Computed values

Within PET-OMat-S+D3(BJ) (machine-learned potential), 1T-hafnium disulfide (P-3m1, #164) (ε<sub>biax</sub> = +0.5% in the (0001) plane) is found to have an energy relative to the unstrained structure of 0.546 meV atom⁻¹ and an average in-plane stress (tensile positive) of 0.804 GPa. Within r²SCAN, Pd<sub>2</sub>Cl<sub>5</sub>F<sub>3</sub> (Cm, #8) (-3.6% (001) biaxial strain, out-of-plane dimension fixed) is found to have an energy relative to the unstrained structure of 17.08 meV atom⁻¹ and an average in-plane stress (tensile positive) of -4.366 GPa. AcSCl (F-43m) (-1% biaxial strain in the (111) plane) was studied in BEEF-vdW, where its energy relative to the unstrained structure equals 1.315 meV atom⁻¹ and its average in-plane stress (tensile positive) equals -0.662 GPa. Within PET-OMAD-S (machine-learned potential), ZnSiN2 (I-42d) (-0.5% biaxial strain in the (001) plane) is found to have an energy relative to the unstrained structure of 0.429 meV atom⁻¹ and an average in-plane stress (tensile positive) of -1.344 GPa. CaNiF<sub>6</sub> (R-3, #148) (+4.5% [1-100] uniaxial strain) was studied in OFR2, where its energy relative to the unstrained structure equals 1.019 meV atom⁻¹ and its uniaxial tensile stress (negative in compression) equals 0.924 GPa. Within optB88-vdW+U, lithium zinc phosphate (I-4, #82) (+1% [100] uniaxial strain) is found to have an energy relative to the unstrained structure of 0.142 meV atom⁻¹ and a uniaxial tensile stress (negative in compression) of 0.587 GPa. Within r²SCAN, Cs<sub>2</sub>HgClBr<sub>3</sub> (Immm, #71) (ε<sub>biax</sub> = -0.5% in the (100) plane) is found to have an energy relative to the unstrained structure of 0.198 meV atom⁻¹ and an average in-plane stress (tensile positive) of -0.166 GPa. Within PET-OMat-S (machine-learned potential), Sr<sub>2</sub>MnO<sub>2</sub>Cl<sub>2</sub> (I4/mmm, #139) (+1.6% [001] uniaxial strain) is found to have an energy relative to the unstrained structure of 0.823 meV atom⁻¹ and a uniaxial tensile stress (negative in compression) of 0.808 GPa. Al1 Cu2 Sc1 Se4 (#121) (+1.5% equibiaxial strain in (001), other strain components zero) was studied in GGA-PBEsol, where its energy relative to the unstrained structure equals 4.798 meV atom⁻¹ and its average in-plane stress (tensile positive) equals 2.221 GPa. Al<sub>3</sub>AsSb<sub>2</sub> (I-4m2, #119) (+3% strain along the [001] axis, no transverse cell relaxation) was studied in PET-OMat-S+D3(BJ) (machine-learned potential), where its energy relative to the unstrained structure equals 6.295 meV atom⁻¹ and its uniaxial tensile stress (negative in compression) equals 2.498 GPa. W<sub>2</sub>SnS<sub>3</sub>Se<sub>3</sub> (Cm, #8) (ε<sub>biax</sub> = -1.6% in the (001) plane) was studied in rVV10, where its energy relative to the unstrained structure equals 4.213 meV atom⁻¹ and its average in-plane stress (tensile positive) equals -2.044 GPa. BaNbP<sub>2</sub>O<sub>8</sub> (C2/m, #12) (+0.75% [100] uniaxial strain) was studied in MACE-MPA-0 (machine-learned potential), where its energy relative to the unstrained structure equals 0.152 meV atom⁻¹ and its uniaxial tensile stress (negative in compression) equals 0.420 GPa. Within rVV10, sodium tin bromide (Cmc2<sub>1</sub>, #36) (ε<sub>biax</sub> = +0.5% in the (010) plane) is found to have an energy relative to the unstrained structure of 0.125 meV atom⁻¹ and an average in-plane stress (tensile positive) of 0.122 GPa. TiNi<sub>5</sub> (Cmmm, #65) (-2% [001] uniaxial strain) was studied in MEAM (force field), where its energy relative to the unstrained structure equals 2.874 meV atom⁻¹ and its uniaxial tensile stress (negative in compression) equals -3.957 GPa. YTeBr (Pmmn, #59) (+2% (001) biaxial strain, out-of-plane dimension fixed) was studied in rVV10, where its energy relative to the unstrained structure equals 7.353 meV atom⁻¹ and its average in-plane stress (tensile positive) equals 1.602 GPa. Within GGA-PBEsol, AgInTe2 (I-42m) (+1% biaxial strain in the (110) plane) is found to have an energy relative to the unstrained structure of 0.938 meV atom⁻¹ and an average in-plane stress (tensile positive) of 0.443 GPa. rutile germanium dioxide (P4<sub>2</sub>/mnm, #136) (+2% strain along the [001] axis, no transverse cell relaxation) was studied in r²SCAN, where its energy relative to the unstrained structure equals 5.989 meV atom⁻¹ and its uniaxial tensile stress (negative in compression) equals 10.79 GPa. Within LDA, YScGaN<sub>3</sub> (P3m1, #156) (+1.5% strain along the [1-100] axis, no transverse cell relaxation) is found to have an energy relative to the unstrained structure of 2.552 meV atom⁻¹ and a uniaxial tensile stress (negative in compression) of 5.249 GPa. CaPb<sub>2</sub>SnTe<sub>4</sub> (P2/m, #10) (+1.2% [001] uniaxial strain) was studied in r²SCAN, where its energy relative to the unstrained structure equals 0.726 meV atom⁻¹ and its uniaxial tensile stress (negative in compression) equals 0.579 GPa. Within Tersoff (force field), ordered Si<sub>0.5</sub>Ge<sub>0.5</sub> (P3m1, #156) (ε<sub>biax</sub> = +1.5% in the (0001) plane) is found to have an energy relative to the unstrained structure of 5.855 meV atom⁻¹ and an average in-plane stress (tensile positive) of 2.875 GPa. Pb<sub>2</sub>Ti<sub>3</sub>O<sub>8</sub> (C2/m, #12) (ε<sub>biax</sub> = +1% in the (010) plane) was studied in r²SCAN, where its energy relative to the unstrained structure equals 1.156 meV atom⁻¹ and its average in-plane stress (tensile positive) equals 1.325 GPa. Mg<sub>4</sub>CuGa (I422, #97) (ε<sub>biax</sub> = -3% in the (100) plane) was studied in r²SCAN (remark: doubtful), where its energy relative to the unstrained structure equals 6.352 meV atom⁻¹. Lu<sub>4</sub>Ir<sub>2</sub>AgAuC<sub>2</sub> (I4/mmm, #139) (+2.25% shear, axes [100] and [001]) was studied in MACE-MPA-0 (machine-learned potential), where its energy relative to the unstrained structure equals 1.042 meV atom⁻¹ and its shear stress equals 0.820 GPa. MgZnPb<sub>2</sub>Br<sub>8</sub> (C2/m, #12) (-4.5% [010] uniaxial strain) was studied in optB88-vdW, where its energy relative to the unstrained structure equals 8.103 meV atom⁻¹ and its uniaxial tensile stress (negative in compression) equals -2.020 GPa.